Calculated properties

compound	symmetry	system	method	walk-off angle ρ for the best phase-matched direction at 532 nm [°]	532 nm birefringence	min. phase-matched λ2ω [nm]
BePO2N	No. 9	wavelength: 532	crystal optics for second-harmonic generation (r2SCAN's bands, shifted to HSE06's gap)	2.2	0.090	204